## alpha-TeO2 (P41212), Mo substituting for Te, 25% Mo
DFT-LDA results
computed gap between filled and empty levels: 0.000 eV

## AlTi₄N₃ MAX phase, substitutional C on the N site (site 1 of 2), 16.7% C
HSE06 hybrid DFT results
computed gap between filled and empty levels: 0.000 eV

## ordered Sn₀.₀₆₂₅Si₀.₄₃₇₅Ge₀.₅ (Amm2), neutral missing Si atom (site 4 of 4), 32-atom cell
r2SCAN meta-GGA results
computed gap between filled and empty levels: 0.000 eV

## B₈PAs₆Sb (Cm), neutral missing As atom (site 4 of 6), 32-atom cell
HSE06 hybrid DFT results
computed gap between filled and empty levels: 0.000 eV
net spin moment of the cell: 1 μB
largest spin moment on one atom: 0.249 μB

## barium hexafluoroplumbate (R3̄m)
DFT-LDA results
computed gap between filled and empty levels: 3.197 eV

## Al₂Ru (I4/mmm), substitutional Nb on the Al site, 1 in 18
DFT-LDA results
computed gap between filled and empty levels: 0.000 eV

## rock-salt SnSe (Fm-3m), Nb substituting for Sn, 25% Nb
r²SCAN0 results
remark: doubtful: the moment doesn't fit the electron count, so bands are partly filled on this k-mesh
computed gap between filled and empty levels: 0.000 eV
net spin moment of the cell: 1.25 μB
largest spin moment on one atom: 0.944 μB

## Hg2Ge2P3As (C2), Se substituting for P (site 2 of 2), 1 in 12
GGA-PBEsol results
computed gap between filled and empty levels: 0.000 eV

## ordered Cd₀.₇₅Hg₀.₂₅S₀.₇₅Te₀.₂₅ (Pmm2)
DFT-LDA results
computed gap between filled and empty levels: 0.021 eV

## PtFeSb₆ (C2/m), substitutional Ni on the Pt site, 1 in 4
r2SCAN meta-GGA results
computed gap between filled and empty levels: 0.090 eV

## Sn₂PbMgTe₄ (P2/m), substitutional Sb on the Sn site (site 1 of 2), 1 in 8
r²SCAN+rVV10 results
computed gap between filled and empty levels: 0.000 eV

## Al₃Ga₄N₇ (R3m), substitutional C on the N site (site 7 of 7), 14.3% C
mBEEF results
computed gap between filled and empty levels: 0.000 eV

## Cu2CdSnS3Se (Cm)
HSE06 hybrid DFT results
computed gap between filled and empty levels: 1.005 eV

## FeCa₂SbO₆ (P2₁/c), neutral missing Fe atom, 40-atom cell
DD-RSH-CAM results
remark: not the ground state
computed gap between filled and empty levels: 1.364 eV
net spin moment of the cell: 12 μB
largest spin moment on one atom: 4.401 μB

## BiLa₂SbTe₂ (P4̄m2)
WC results
computed gap between filled and empty levels: 0.000 eV

## Ti₂HfTe₆, substitutional Bi on the Ti site in a sheet, 1 in 8
r²SCAN+rVV10 results
computed gap between filled and empty levels: 0.000 eV

## SnGe15 (Amm2), neutral Ge vacancy (site 1 of 11), 32-atom cell
r2SCAN meta-GGA results
computed gap between filled and empty levels: 0.000 eV

## SrV4O10 (P-1), Ni substituting for V (site 3 of 4), 1 in 8
r²SCANh results
computed gap between filled and empty levels: 1.241 eV
net spin moment of the cell: 5 μB
largest spin moment on one atom: 1.720 μB

## GaIn₆Sb₇ (P1), neutral missing Sb atom (site 1 of 7), 28-atom cell
optB88-vdW results
computed gap between filled and empty levels: 0.000 eV

## In₆NP₄As (R3)
r²SCAN+rVV10 results
computed gap between filled and empty levels: 0.082 eV

## Bi₃SbS₂Te₄ (P1), neutral missing Bi atom (next to 4 S and 2 Te), 30-atom cell
HSE06+D3(BJ) results
computed gap between filled and empty levels: 0.000 eV

## InAl4P4Sb (R3m), neutral P-on-In antisite, 40-atom cell
HLE17 results
computed gap between filled and empty levels: 0.019 eV

## ordered CdSe₀.₅Te₀.₅ (I4̄2d), substitutional S on the Te site, 1 in 8
LMBJ results
computed gap between filled and empty levels: 1.770 eV

## ordered Sn₀.₅Ge₀.₅Se₀.₅Te₀.₅ (Pm), neutral antisite Sn on the Te sublattice, 32-atom cell
HSE06 hybrid DFT results
computed gap between filled and empty levels: 0.000 eV